According to PBEsol, HfSiC2 (P6_3mc) (remark: doubtful) has a mean electronic relative permittivity of 12.78.